SevenNet-l3i5 (machine-learned potential) predicts that V2Mn3Si (R-3m) (remark: without LO-TO splitting) has a highest zone-center phonon of 538 cm⁻¹.

MACE-MPA-0 (machine-learned potential) gives YInTe$_{2}$ (R3m) a volume of 34.9 Å³ per atom.